DFT results

crystal	space group	functional	compression modulus [GPa]
BaZn2Ga2	I4/mmm	DFT (PBEsol)	56
KBe₄AlAsP₃	Imm2	r2SCAN+rVV10	59
Cu₅ZnO₈	I4̄m2	r2SCAN+U	183
Ga₂SnSe₃	P6₃mc	r2SCAN+rVV10	26